Simulation summary

formula, space group, system, theory, remark, result
wurtzite AlN, P63mc, "Ge on Al's site next to O on N's site, charge +1, spin 1/2, about Cs symmetry", DD-PBE0 on HSE06 geometries, this charge is never the stable one, net unpaired spin on all aluminum atoms combined 0.07 electrons; net unpaired spin on all germanium atoms combined 0.43 electrons; net unpaired spin on all nitrogen atoms combined 0.33 electrons; net unpaired spin on all oxygen atoms combined 0.17 electrons
alpha-Al2O3, R-3c, "rhodium interstitial defect, +2 charge state, S = 1/2, near-Ci symmetry", PBEsol on HSE06 geometries, -, net unpaired spin on all aluminum atoms combined 0.00 electrons; net unpaired spin on all oxygen atoms combined 0.34 electrons; net unpaired spin on all rhodium atoms combined 0.66 electrons